First-principles data

CaSc3N in Pm-3m | r²SCAN+SOC | density of states N(E) averaged over approximately E_F ± 0.2 eV: 1.348 states/eV per atom
ZrCu6Al in P4/mmm | PBEsol | density of states N(E) averaged over approximately E_F ± 0.2 eV: 0.572 states/eV per atom
Hf3CuZn2 in P4/mmm | AM05 | density of states N(E) averaged over approximately E_F ± 0.2 eV: 0.862 states/eV per atom
Cd4SnS4Te in R3m | AM05 | density of states N(E) averaged over approximately E_F ± 0.2 eV: 0.140 states/eV per atom
CrCoPd2 in P4/mmm | HSE06 (remark: doubtful: it relaxed to a cell whose proportions differ from the given one's by over 8%) | density of states N(E) averaged over approximately E_F ± 0.2 eV: 0.566 states/eV per atom | degree of spin polarisation around E_F: 6.51 % | elastic constant C11: 192.0 GPa | elastic constant C12: 43.50 GPa | elastic constant C13: 127.5 GPa | elastic constant C33: 148.2 GPa
Ti2S in P-3m1, on the lattice of Zr2S | r2SCAN | density of states N(E) averaged over approximately E_F ± 0.2 eV: 0.630 states/eV per atom | isotropically averaged Drude plasma energy: 2.006 eV | Drude ħω_p (c-axis component): 2.565 eV | mean ρ_0 × λ over crystal directions: 34.34 10⁻¹⁶ Ω m² | resistivity–mean free path product in the basal plane: 47.24 10⁻¹⁶ Ω m² | c-axis resistivity scaling figure of merit (ρ_0λ): 22.21 10⁻¹⁶ Ω m²
Au3Ag2In in P-6m2, +1.5% shear, axes [11-20] and [0001] | BEEF-vdW | density of states N(E) averaged over approximately E_F ± 0.2 eV: 0.292 states/eV per atom | strain energy per atom: 0.316 meV/atom | shear stress: 0.320 GPa
Ni3C in R-3c | PBEsol | density of states N(E) averaged over approximately E_F ± 0.2 eV: 0.655 states/eV per atom